DFT results

* MgZnSe2 (R3m): GGA-PBEsol Debye characteristic temperature from elastic data 249.4 K
* Y2ScAlO6 (C2/m, monoclinic): SevenNet-0 (machine-learned potential) Debye characteristic temperature from elastic data 538.5 K
* LiVPd2 (P4/mmm): GGA-PBEsol Debye characteristic temperature from elastic data 361.5 K
* NiTiAl2 (P3m1, trigonal): GGA-PBEsol Debye characteristic temperature from elastic data 361.5 K
* Na2Mg2AsSb (P4mm, tetragonal): optPBE-vdW Debye characteristic temperature from elastic data 271.0 K
* Ba2MgS3 (P-3m1, trigonal): GGA-PBEsol Debye characteristic temperature from elastic data 261.3 K
* Pb3C2Ge (Imm2, orthorhombic): GGA-PBEsol Debye characteristic temperature from elastic data 220.3 K
* Rb2KAu3Bi2 (R-3m, rhombohedral): HSE Debye characteristic temperature from elastic data 88.57 K
* MgScAuPt (P4mm, tetragonal): GGA-PBEsol Debye characteristic temperature from elastic data 243.1 K
* Nb4Mo3Ru (Pmmm, orthorhombic): GGA-PBEsol Debye characteristic temperature from elastic data 418.9 K
* SrCuNiZn2 (Cmcm, orthorhombic): GGA-PBEsol Debye characteristic temperature from elastic data 248.7 K
* ZrPtZn2 (Cmcm): GGA-PBEsol Debye characteristic temperature from elastic data 302.9 K